First-principles data

According to r²SCAN with HSE06 band edges, interstitial Si in InAl3P4 [P-43m] (an ordered alloy, in the growth that favours it most, with chemical potentials relative to the elements of 0 eV for Si) (remark: a lower state may be missing; the guest may have taken a host atom's site; not checked against measurements) has a formation energy in the 0 charge state with the Fermi level at the valence band maximum of 3.98 eV.

According to rev-vdW-DF2, OH on Ir(211) with 1.6 preadsorbed MeCp ligands per nm² (periodic surface cell of 1.82 square nanometres) (remark: this method missed its lab check on clean surfaces) has a formation energy (reference species: H2O(g), H2(g)) of -0.62 eV.

According to PBEsol at r²SCAN's lattice, a complex of interstitial O and a substitutional Si impurity at the Hf site in ordered Hf0.5Zr0.5O2 [No. 7] (C1-symmetry defect of charge +2 at a 4-fold coordinated oxygen site, polar orthorhombic structure with alternating (001) layers of hafnium and zirconium) has a ⟨d(Si–O)⟩ over 3 O neighbors of the defect Si of 1.657 Å, a smallest bond length r(O–O) in the defect center of 1.456 Å and a 2nd-shortest O-O bond length at the defect of 1.464 Å.

At the DD-RSH-CAM level, Mn on Zn's site in ZnTe [F-43m] (remark: this method missed its lab check) shows an only stable charge state of 0.00 e.

At the r²SCAN+rVV10 level, the band of the Zr-F stretch of F bonded to two Zr (mixed with the antisymmetric Zr-F stretch of F bonded to three Zr; the higher in wavenumber of 2 such; 8 modes per cell) on fluorinated monoclinic ZrO2(-111), with 18.0 F per nm² (slab model with a cell area of 1.3 nm²) (remark: less sure, as it couples to atoms that were held) shows a relative contribution of the named vibration to the band of 73 %.

At the PBEsol (partly with r²SCAN force constants) + T-matrix and Boltzmann transport level, a substitutional Mn impurity at the In site in bixbyite indium oxide (In site of C2 symmetry, q = +2, 2 unpaired e⁻, no free-carrier scattering, n_d = 1×10²⁰ cm⁻³) (remark: the same calculation in r2SCAN missed its lab check on dopants that give free carriers; the defect's scattering is probably a little low; leaves out scattering by the defect's spin or reorientation) shows a mean phonon-defect scattering rate τ⁻¹ at a frequency of 0.5 THz of 0.041 ns⁻¹, a mean phonon-defect scattering rate τ⁻¹ at a frequency of 1 THz of 0.64 ns⁻¹, a mean phonon-defect scattering rate τ⁻¹ at a frequency of 1.5 THz of 3.3 ns⁻¹, a mean phonon-defect scattering rate τ⁻¹ at a frequency of 2 THz of 13 ns⁻¹, a mean phonon-defect scattering rate τ⁻¹ at a frequency of 3 THz of 89 ns⁻¹ and a mean phonon-defect scattering rate τ⁻¹ at a frequency of 4 THz of 91 ns⁻¹.

At the DFT-r2SCAN level, the (111) surface of aluminum antimonide (AlSb) [No. 216] (stepped cleavage, slab 21.4 Å thick, in-plane lattice vectors of 8.73 and 8.73 Å at 60° to each other, top antimony atom of one face) (remark: the clean faces are a reconstruction, which may need heat to form; may depend on the slab's thickness) shows a q_Bader of -1.48 e and a d_min(Sb-Al) of 2.615 Å.

According to DFT-r2SCAN, a complex of a substitutional Si impurity at the Ge site and a substitutional Si impurity at the Ge site in α-quartz germanium dioxide [No. 152] (charge 0, C1 symmetry, local vibrational mode: the 7th highest of 16, shared by the defect's Si and Si, in a phonon gap) has a mode kinetic energy fraction on one of the two defect Si atoms of 0.32, an E_kin(atom)/E_kin(mode) for the other of the two Si atoms in the defect of 0.30, a fractional contribution to the mode's kinetic energy from the largest contributor of 3 oxygen atoms 1.62 Å from the defect's silicon of 0.16, a fractional contribution to the mode's kinetic energy from the largest contributor of 3 oxygen atoms 1.63 Å from the defect's silicon of 0.05, a fractional contribution to the mode's kinetic energy from the 2nd largest contributor of 3 oxygen atoms 1.62 Å from the defect's silicon of 0.04 and a kinetic energy distribution (KED) fraction for the 3rd most contributing of 3 O atoms located 1.62 Å from the defect Si of 0.03.

According to DFT-HSE06, a complex of a substitutional Si impurity at the Ga site and a substitutional N impurity at the As site in gallium arsenide (GaAs) (ground-state structure at each charge state q) (remark: the pair may not be bound) has a lowest principal value of the defect elastic dipole, q = +1, Fermi energy at the valence-band maximum (expansion positive) of -16.3 eV, an intermediate principal value of the elastic dipole tensor (positive = expansive) for charge state +1, Fermi level at the VBM of -14.2 eV and a largest principal value of the elastic dipole tensor in charge state +1 with the Fermi level at the VBM (positive for lattice expansion) of -14.2 eV.

At the r²SCAN+rVV10//rev-vdW-DF2 level, CH2CHCCH adsorbed on Al-terminated Ni2Al3(10-11) (remark: the same calculation in rev-vdW-DF2 missed its lab check) shows an adsorption energy, with more negative values meaning stronger binding of -3.93 eV and a formation energy (reference species: CH4(g), H2(g)) of 3.70 eV.

According to ωB97M-V/C-PCM//B3LYP-D4, Hf–O bond cleavage of the Hf(OH)3–OTi(OH)3 cluster (a doped/mixed HfO2 model) by HF2⁻ in water (3 additional explicit waters, etchant concentration 1 mol L⁻¹, via initial coordination of the entering ligand to the metal, not the lowest route located) (remark: this method missed its lab check; the metal has fewer neighbors than in many solids, so may react far more easily than its film; the metal may hold too few waters; ωB97M-V's barriers on metals are below measured ones; forms with a further bridge, which can be much lower, were left out) has a free energy of activation ΔG_act (25 °C, max. rise from reactants or any prior minimum) of 93.6 kJ/mol.

According to PBEsol (partly with r²SCAN force constants) + T-matrix and Boltzmann transport, C in an interstitial position in beta-silicon nitride (defects of charge -2, no scattering by free electrons or holes, mean over crystal directions) (remark: the same calculation in r2SCAN missed its lab check on dopants that give free carriers; the defect's scattering is probably a little low; this method makes the pure crystal's conductivity far too high; a defect's relative effect may be much too large) has a concentration of defects at which the phonon thermal conductivity at 300 K falls by 10% of 6.5e+18 cm^-3 and a concentration of defects at which the phonon thermal conductivity at 300 K falls by 50% of 7.8e+19 cm^-3.

According to DFT-r2SCAN, a normal Si-Si bond near the SiO2/Si0.5Ge0.5(001) interface (relaxed Si0.5Ge0.5) (0.7 Å into the Si0.5Ge0.5 from interface 2, total charge +1, reaction: Si-H-Si → Si-Si + H on a nearby anion) (remark: one path at one site in one model; the products have a lower arrangement; not checked against measurements) has a barrier height for the reverse reaction of 1.31 eV and a reaction energy of 0.56 eV.

At the LC-ωPBE-D3(BJ)/SMD//B3LYP-D4 level, the aqueous cleavage of the Si-O bond of Si(NH2)(OH)2-OSiH3 (a cluster model of silicon oxynitride) by HF2⁻ with NH4⁺ (3 further explicit waters, etchant at 1 mol/L, its parts already together, an alternative to the lowest path found, associative path) (remark: this method missed its lab check; the vibrations don't confirm a saddle) shows a free energy of activation ΔG_act (25 °C, max. rise from reactants or any prior minimum) of 68.4 kJ/mol.

At the HSE06 on r²SCAN geometries level, an O atom (bonded to 1 In and 2 Ga; 2.98 Å from the defect) at an O vacancy (charge 0; the missing O was bonded to 1 In, 1 Ga and 1 Zn; nearest metals Ga at 1.5 Å, In at 1.6 Å, Zn at 2.2 Å, Ga at 3.3 Å and Ga at 3.6 Å) in amorphous phase of In-Ga-Zn-O with 1:4:1 cation stoichiometry (remark: such values missed their lab check; a learned potential made the glass) shows a C_Q (e²qQ/h) of ¹⁷O of 5.55 MHz.

According to r²SCAN+rVV10, the reaction Si-O + NH3 → Si-NH2 + H-O of one molecule with one Si-O bond in vitreous La2Si2O7 (one typical bond, r(Si–O) = 1.71 Å, CN(attacked Si) = 4 O, CN(leaving O) = 2 Si + 1 La, θ at O = 88°, 127° relative to the bond) (remark: a learned potential made the glass; other bonds change too; includes a lasting rearrangement of the glass) has a ZPE correction to the energy of the reactant complex (relative to the isolated molecule and pristine glass) of 0.19 eV and a zero-point vibrational energy correction to the reaction energy (isolated molecule and bare glass as reactants) of 0.09 eV.